- a-HfO2 functionalized with OH at 6.7 groups/nm², C atom (bonded to 3 H and C; one of 2 alike) of intact adsorbed SiH3(NEt2), adsorbed at an areal density of 0.84/nm²: r2SCAN ΔSCF on r2SCAN+rVV10 geometries (remark: not checked against measurements; one small patch, and a learned potential made the glass) core-level C 1s binding-energy shift (relative to C bonded to 3 H and C in gaseous SiH3(NEt2)) -1.04 eV, initial-state part of the C 1s shift (relative to C bonded to 3 H and C in gaseous SiH3(NEt2)) 0.16 eV, final-state (screening) part of the C 1s shift (relative to C bonded to 3 H and C in gaseous SiH3(NEt2)) -1.20 eV
- α-cristobalite SiO2(101) with 4.9 single silanols per nm², C atom (in C4H12N2Si; bonded to 3 H and N; one of 4 alike) of the adsorbed product of the step O-SiH(NMe2)2* + H → O-Si(NMe2)2* + H2 (earlier: SiH(NMe2)3 binds at O-H and loses NMe2 as HNMe2), coverage 0.61 per nm²: r2SCAN ΔSCF on r2SCAN+rVV10 geometries (remark: not checked against measurements; the product may have lower forms) C 1s binding energy shift with respect to C bound to 3 H and one N in gaseous tris(dimethylamino)silane -0.03 eV
- hydroxylated α-Al2O3(1-102) surface with 4.1 terminal and 4.1 bridging OH groups per nm², C atom (bonded to 2 C and N) of intact adsorbed aniline, adsorbed at an areal density of 0.82/nm²: HSE06 ΔSCF on r2SCAN+rVV10 geometries (remark: not checked against measurements) ΔBE(C 1s) vs. C bonded to N and 2 C in C6H5NH2(g) -0.45 eV